HSE06 on r²SCAN geometries gives an O atom (bonded to 3 Ga; 2.65 Å from the defect) (the highest in coupling of 3 such) at an O vacancy holding two H (charge +2; as one H on metal and a hydroxyl; the missing O was bonded to 3 Ga; nearest metals Ga at 1.8 Å, Ga at 1.9 Å, Ga at 2.4 Å, Ga at 3.1 Å and Ga at 3.5 Å) in a-Ga2O3 (remark: such values missed their lab check; a learned potential made the glass) a ¹⁷O C_Q of 5.30 MHz.
HSE06 on r²SCAN geometries gives an O atom (bonded to 1 In, 1 Ga and 1 Zn; 1.75 Å from the defect) at an O vacancy holding two H (charge 0; as one H on metal and a hydroxyl; the missing O was bonded to 3 In; nearest metals In at 2.0 Å, In at 2.1 Å, In at 2.3 Å, Zn at 3.0 Å and Zn at 3.2 Å) in a-InGaZnO4 (remark: such values missed their lab check; a learned potential made the glass; it may ionize in a larger cell; includes a lasting rearrangement of the glass) a ¹⁷O C_Q of 4.11 MHz.
DFT (r2SCAN) predicts that an O atom (bonded to 2 In, 1 Ga and 1 Zn; to 1 In, 1 Ga and 1 Zn without the defect; 3.45 Å from the defect) at interstitial H (charge +1; as a hydroxyl; nearest metals Ga at 2.4 Å, Zn at 2.5 Å, Ga at 2.5 Å, Ga at 2.8 Å and In at 2.9 Å) in amorphous multicomponent oxide with In, Ga and Zn cations in a mole ratio of 2:2:1 (remark: such values missed their lab check; a learned potential made the glass; includes a lasting rearrangement of the glass) has a ¹⁷O C_Q of -1.70 MHz and an EFG asymmetry parameter η of 0.71.
HSE06 on r²SCAN geometries gives an O atom (bonded to 3 In; 3.18 Å from the defect) at interstitial H (charge -1; as H on metal; nearest metals Ga at 1.9 Å, In at 2.0 Å, Zn at 2.5 Å, In at 3.0 Å and In at 3.1 Å) in amorphous In-Ga-Zn oxide (In:Ga:Zn = 2:1:1) (remark: such values missed their lab check; a learned potential made the glass; usually not the lowest form at this charge) a ¹⁷O C_Q of 4.52 MHz.
DFT (r2SCAN) predicts that an O atom (bonded to 2 In and 1 Ga; 2.84 Å from the defect) at an O vacancy (charge 0; the missing O was bonded to 2 In and 1 Ga; nearest metals Ga at 1.6 Å, In at 2.0 Å, In at 2.2 Å, Ga at 3.0 Å and In at 3.5 Å) in amorphous indium gallium oxide with an atomic In:Ga ratio of 3:1 (remark: such values missed their lab check; a learned potential made the glass) has a ¹⁷O C_Q of 5.22 MHz and an EFG asymmetry parameter η of 0.41.
r²SCAN with semicore states predicts that an O atom (bonded to 3 In and 1 Zn at 2.02 to 2.20 Å) in amorphous In-Ga-Zn oxide (In:Ga:Zn = 5:1:3) (defect-free, quenched sample 3) (remark: such values missed their lab check; a learned potential made the glass) has a ¹⁷O C_Q of 2.82 MHz.
r²SCAN with semicore states predicts that an O atom (bonded to 3 In at 2.08 to 2.11 Å) in amorphous indium gallium oxide with an atomic In:Ga ratio of 2:1 (non-defective cell, melt-quench realization 2) (remark: such values missed their lab check; a learned potential made the glass) has a ¹⁷O C_Q of 4.18 MHz.
LAK on r²SCAN geometries gives an O atom (bonded to 2 In and 2 Zn at 1.91 to 2.27 Å) in amorphous multicomponent oxide with In, Ga and Zn cations in a mole ratio of 1:1:2 (non-defective cell, melt-quench realization 2) (remark: such values missed their lab check; a learned potential made the glass) a ¹⁷O C_Q of 2.06 MHz.
HSE06 on r²SCAN geometries predicts that an O atom (bonded to 3 In and 1 Zn; 3.13 Å from the defect) at interstitial H (charge -1; as a hydroxyl; nearest metals In at 2.3 Å, Zn at 2.4 Å, In at 2.6 Å, In at 2.7 Å and In at 3.4 Å) in amorphous multicomponent oxide with In, Ga and Zn cations in a mole ratio of 4:1:1 (remark: such values missed their lab check; a learned potential made the glass; it may ionize in a larger cell; metals trap two of the electrons, and in HSE06 such forms are almost never as stable as charge +1; includes a lasting rearrangement of the glass) has a ¹⁷O C_Q of 3.59 MHz.
DFT (r2SCAN) gives an O atom (bonded to 2 In and 2 Zn; 3.30 Å from the defect) at interstitial H (charge -1; as H on metal; nearest metals In at 1.9 Å, In at 1.9 Å, Zn at 2.8 Å, Zn at 2.9 Å and In at 3.1 Å) in amorphous indium zinc oxide with an atomic In:Zn ratio of 5:1 (remark: such values missed their lab check; a learned potential made the glass; usually not the lowest form at this charge; includes a lasting rearrangement of the glass) a ¹⁷O C_Q of -1.73 MHz and an EFG asymmetry parameter η of 0.74.
LAK on r²SCAN geometries predicts that an O atom (bonded to 2 Ga and 1 Zn; 3.00 Å from the defect) at an O vacancy holding one H (charge +1; as H on metal; the missing O was bonded to 1 In, 1 Ga and 2 Zn; nearest metals Zn at 2.0 Å, Zn at 2.0 Å, Ga at 2.2 Å, In at 2.9 Å and Zn at 3.1 Å) in amorphous multicomponent oxide with In, Ga and Zn cations in a mole ratio of 2:1:2 (remark: such values missed their lab check; a learned potential made the glass; includes a lasting rearrangement of the glass) has a ¹⁷O C_Q of 5.21 MHz.
LAK on r²SCAN geometries predicts that an O atom (bonded to 3 In and 1 Zn; 2.45 Å from the defect) at interstitial H (charge -1; as H on metal; nearest metals Zn at 1.6 Å, In at 2.3 Å, In at 2.5 Å, Zn at 2.8 Å and In at 3.1 Å) in amorphous indium zinc oxide with an atomic In:Zn ratio of 1:2 (remark: such values missed their lab check; a learned potential made the glass; the structure isn't a minimum in HSE06; usually not the lowest form at this charge; includes a lasting rearrangement of the glass) has a ¹⁷O C_Q of 1.58 MHz.
DFT (r2SCAN) predicts that an O atom (bonded to 1 Ga and 2 Zn; 2.91 Å from the defect) at interstitial H (charge +1; as a hydroxyl; nearest metals Ga at 2.5 Å, Zn at 2.5 Å, Zn at 2.5 Å, Zn at 2.6 Å and Zn at 2.9 Å) in amorphous multicomponent oxide with In, Ga and Zn cations in a mole ratio of 1:1:4 (remark: such values missed their lab check; a learned potential made the glass) has a ¹⁷O C_Q of 4.72 MHz and an EFG asymmetry parameter η of 0.17.
HSE06 on r²SCAN geometries predicts that an O atom (bonded to 4 In; 3.73 Å from the defect) at interstitial H (charge +1; as a hydroxyl; nearest metals In at 2.4 Å, In at 2.7 Å, In at 2.8 Å, In at 2.9 Å and In at 3.3 Å) in amorphous In-Zn oxide (In:Zn = 2:1) (remark: such values missed their lab check; a learned potential made the glass) has a ¹⁷O C_Q of -2.63 MHz.
LAK on r²SCAN geometries predicts that an O atom (bonded to 3 In; 3.93 Å from the defect) at an O vacancy holding one H (charge +1; as H on metal; the missing O was bonded to 1 In, 1 Ga and 2 Zn; nearest metals Zn at 1.9 Å, Zn at 2.0 Å, Ga at 2.9 Å, Ga at 3.0 Å and In at 3.7 Å) in amorphous multicomponent oxide with In, Ga and Zn cations in a mole ratio of 4:2:3 (remark: such values missed their lab check; a learned potential made the glass; includes a lasting rearrangement of the glass) has a ¹⁷O C_Q of 5.69 MHz.
LAK on r²SCAN geometries predicts that an O atom (bonded to 1 Ga and 3 Zn; 2.84 Å from the defect) at an O vacancy (charge +2; the missing O was bonded to 1 Ga and 3 Zn; nearest metals Zn at 2.1 Å, Zn at 2.2 Å, Zn at 2.3 Å, Ga at 2.4 Å and Zn at 3.5 Å) in amorphous gallium zinc oxide with an atomic Ga:Zn ratio of 1:5 (remark: such values missed their lab check; a learned potential made the glass; includes a lasting rearrangement of the glass) has a ¹⁷O C_Q of -4.23 MHz.
HSE06 on r²SCAN geometries predicts that an O atom (bonded to 2 Ga and 2 Zn; 2.92 Å from the defect) at an O vacancy holding one H (charge +1; as H on metal; the missing O was bonded to 1 Ga and 3 Zn; nearest metals Zn at 1.7 Å, Zn at 1.8 Å, Zn at 2.6 Å, Ga at 3.2 Å and Ga at 3.2 Å) in amorphous Ga-Zn oxide (Ga:Zn = 1:1) (remark: such values missed their lab check; a learned potential made the glass; includes a lasting rearrangement of the glass) has a ¹⁷O C_Q of 2.57 MHz.
HSE06 on r²SCAN geometries predicts that an O atom (bonded to 1 In and 2 Ga; 3.51 Å from the defect) at an O vacancy (charge 0; the missing O was bonded to 2 In and 1 Ga; nearest metals Ga at 1.7 Å, In at 1.9 Å, In at 2.0 Å, Ga at 3.7 Å and In at 3.7 Å) in amorphous In-Ga oxide (In:Ga = 1:1) (remark: such values missed their lab check; a learned potential made the glass; the structure isn't a minimum in HSE06) has a ¹⁷O C_Q of 5.55 MHz.
HSE06 on r²SCAN geometries predicts that an O atom (bonded to 2 In and 2 Zn; 3.59 Å from the defect) at an O vacancy (charge +2; the missing O was bonded to 2 In and 2 Zn; nearest metals Zn at 2.1 Å, In at 2.4 Å, In at 2.5 Å, Zn at 2.5 Å and In at 3.2 Å) in amorphous multicomponent oxide with In, Ga and Zn cations in a mole ratio of 3:1:2 (remark: such values missed their lab check; a learned potential made the glass) has a ¹⁷O C_Q of 3.54 MHz.
r²SCAN with semicore states gives an O atom (bonded to 4 In at 2.11 to 2.22 Å) in a-In2O3 (non-defective cell, melt-quench realization 4) (remark: such values missed their lab check; a learned potential made the glass) a ¹⁷O C_Q of -2.01 MHz.
HSE06 on r²SCAN geometries gives an O atom (bonded to 3 Ga at 1.81 to 1.93 Å) (the lower in coupling of 2 such) in amorphous In-Ga oxide (In:Ga = 1:5) (defect-free, quenched sample 2) (remark: such values missed their lab check; a learned potential made the glass) a ¹⁷O C_Q of 4.06 MHz.
r²SCAN with semicore states gives an O atom (bonded to 1 In and 3 Zn at 1.97 to 2.46 Å) in amorphous In-Zn oxide (In:Zn = 1:3) (defect-free, quenched sample 1) (remark: such values missed their lab check; a learned potential made the glass) a ¹⁷O C_Q of 4.43 MHz.
DFT (r2SCAN) predicts that an O atom (bonded to 1 In, 1 Ga and 1 Zn; 3.58 Å from the defect) at interstitial H (charge -1; as a hydroxyl; nearest metals Zn at 2.4 Å, Ga at 2.5 Å, Zn at 2.6 Å, Ga at 2.7 Å and Zn at 2.7 Å) in amorphous multicomponent oxide with In, Ga and Zn cations in a mole ratio of 1:2:1 (remark: such values missed their lab check; a learned potential made the glass; it may ionize in a larger cell; metals trap two of the electrons, and in HSE06 such forms are almost never as stable as charge +1) has a ¹⁷O C_Q of 5.96 MHz and an EFG asymmetry parameter η of 0.56.
r²SCAN with semicore states gives an O atom (bonded to 2 Ga and 1 Zn at 1.85 to 1.93 Å) in amorphous Ga-Zn oxide (Ga:Zn = 5:1) (defect-free, quenched sample 1) (remark: such values missed their lab check; a learned potential made the glass) a ¹⁷O C_Q of 5.80 MHz.